Calculated properties

Formula	Symmetry	Case	Theory	Remark	Result
amorphous In-Zn mixed oxide with a molar In-to-Zn ratio of 1:1	-	O atom (of a hydroxyl; neighbours In at 2.09 Å (which has 5 O), Zn at 2.21 Å (5 O), In at 2.24 Å (6 O); H at 1.005 Å; 1.0 Å from the defect) at interstitial H (charge +1; as a hydroxyl; nearest metals In at 2.5 Å, In at 2.7 Å, In at 2.7 Å, Zn at 2.8 Å and Zn at 2.9 Å), broadening width 1 eV, energies corrected to reproduce the experimental peak in ZnO	r2SCAN with a full core hole	such values missed their lab check; a learned potential made the glass; includes a lasting rearrangement of the glass	onset energy of the oxygen K-edge NEXAFS spectrum at the 0.25 Mb level 533.12 eV; absorption-weighted mean photon energy ⟨E⟩ at the O K edge from 528 to 548 eV 539.29 eV; energy position E_max of the only O K-edge XAS maximum 538.6 eV
Zr3AlN	Cmcm, #63	after r2SCAN structural relaxation, unit cell with a < c < b	PBEsol + Boltzmann transport with a constant mean free path	the same calculation in r2SCAN missed its lab check; so anisotropic that a polycrystal's value can lie far from the mean	low-field Hall coefficient R_0 for H ∥ a at T = 295 K 10.2 ×10⁻¹⁰ m³/C; ordinary R_H (B ∥ b, B → 0, 295 K) 0.965 ×10⁻¹⁰ m³/C; ordinary weak-field Hall coefficient at 295 K with the field along the c axis (negative for electron-like carriers) -3.20 ×10⁻¹⁰ m³/C; orientation-averaged normal Hall coefficient at 295 K (low field, negative for n-type conduction) 2.64 ×10⁻¹⁰ m³/C
gaseous Al(NMe2)2⁺	-	singlet, cation of: bis(dimethylamido)aluminium	ωB97X-D3(BJ)	-	zero point energy (ZPE) 4.530 eV
α-cristobalite SiO2(101) with 4.9 single silanols per nm²	-	O atom (in a molecule with no bond to the surface; bonded to H and C; donating an H bond to O) of intact adsorbed acetic acid, coverage 0.61 per nm²	r2SCAN+rVV10	-	oxygen–hydrogen bond length 0.99 angstrom; oxygen–carbon bond length 1.31 angstrom; d(H···O) of the donated H-bond 1.69 angstrom; z coordinate relative to the highest non-hydrogen atom of the slab without adsorbate 2.0 angstrom
reaction Ir(cod)* → Ir(cyclo[CCH2CH2CHCHCH2CH2CH])* + H* on Ir(111)	-	cod: 1,5-cyclooctadiene	non-spin-polarized r2SCAN+rVV10//rev-vdW-DF2 in VASP	the same calculation in rev-vdW-DF2 missed its lab check; these minima needn't be the lowest	intrinsic forward barrier from the minimum immediately before the transition state 0.130 eV; barrier of the reverse reaction from the nearest minimum on the product side of the transition state 0.692 eV
β-Ga2O3	C2/m	Ce on Ga's site, on the 4i site with 6 O neighbours at a mean 2.00 Å	HSE06	less sure for a partly filled d or f shell; the host's gap may be too narrow; not checked against measurements	(+1/0) charge transition level above the VBM 3.26 eV; (+1/0) charge transition level below the CBM 0.96 eV
gas-phase reaction Mo(NEtMe)5 → MoH(NEtMe)4 + MeN=CHMe	-	-	ωB97M(2)//PBE0-D3(BJ)	not checked against measurements	ΔH_rxn at 298 K 101.6 kJ/mol
gas-phase dissociative ionization e⁻ + AsMe2(NCO) → AsMe(NCO)⁺ + CH3 + 2 e⁻	-	-	CCSD(T)//ωB97X-D3(BJ)	not checked against measurements	E_th (thermochemical, 0 K) 10.67 eV
cluster of 2 Ag atoms on freestanding single-layer MoS2 with one S vacancy per 16 top-layer S sites	-	lowest-energy structure found, unreacted with the surface	HSE06+D3(BJ)//r2SCAN+rVV10	the same calculation in r2SCAN+rVV10 missed its lab check; a much lower form may have been missed; the flat form isn't level	E_bind per atom, free-atom reference (positive = stable) 2.05 eV
Si–Si bond rupture in aqueous medium with OH⁻ as the etching species (silicon represented by the cluster SiH2(OH)–SiH3)	-	3 additional explicit water molecules, 1 M etchant, associative mechanism	DLPNO-CCSD(T)/CBS//B3LYP-D4 plus ωB97M-V/SMD solvation	this method missed its lab check; the change with temperature is unreliable	log10 of the Eyring rate constant per bond (s⁻¹) at 80 °C and 1 M etchant 4.0
gas-phase dissociation Zr(allyl)Cl3 → ZrCl3 + allyl	-	-	PBE0-D3(BJ)//ωB97X-D3(BJ)	not checked against measurements	0 K bond dissociation energy 2.68 eV
amorphous In-Ga oxide (In:Ga = 1:2)	-	Ga atom (bonded to 4 O at 1.82 to 1.85 Å), defect-free, quenched sample 1	r²SCAN	such values missed their lab check; a learned potential made the glass	⁷¹Ga QCC (C_Q) 20.0 MHz; asymmetry parameter of the nuclear quadrupole interaction 0.42
4H-SiC	-	fluorine interstitial defect (F_i), 4H, q = -1, without phonon-carrier scattering, n_def = 1×10²⁰ cm⁻³	r2SCAN + T-matrix and Boltzmann transport	this method missed its lab check on dopants that give free carriers; the defect's scattering is probably a little low	average phonon-defect scattering rate at 2 THz 0.13 ns⁻¹; average phonon-defect scattering rate at 3 THz 0.64 ns⁻¹; average phonon-defect scattering rate at 4 THz 2.0 ns⁻¹; average phonon-defect scattering rate at 6 THz 12 ns⁻¹; average phonon-defect scattering rate at 8 THz 46 ns⁻¹; average phonon-defect scattering rate at 12 THz 64 ns⁻¹
oxygen interstitial defect in amorphous In-Ga-Zn oxide of metal composition In:Ga:Zn = 2:3:1	-	at a site where it rests at charge 0 as a peroxide ion, with O bonded to Ga at 1.94 Å, In at 2.25 Å, Ga at 2.29 Å, and O bonded to In at 2.21 Å, In at 2.35 Å, Fermi level at the conduction band minimum, against ½O2	HSE06	a learned potential made the glass; not checked against measurements, and a related check on crystals missed; one site in one model	ΔE_f (charge 0) 1.15 eV; ΔE_f (charge -2) -0.95 eV
Al3Sc	Pm-3m, #221	Ar bound to the Sc vacancy	r2SCAN+rVV10 on rescaled r2SCAN geometries	not checked against measurements; the small cell strains the interstitial, raising its energy	log₁₀(N_vac/N_host) for a trapped Ar fraction of 0.5 at T = 100 °C -53.8; log₁₀(N_vac/N_host) for a trapped Ar fraction of 0.5 at T = 400 °C -29.5; log₁₀(N_vac/N_host) for a trapped Ar fraction of 0.5 at T = 800 °C -18.2
alpha-GeTe	R3m	Pt on Ge's site	r2SCAN+rVV10	the spin is unsure	number of unpaired spins in charge state 0 0.0; number of unpaired spins in charge state -1 1; number of unpaired spins in charge state -2 0.0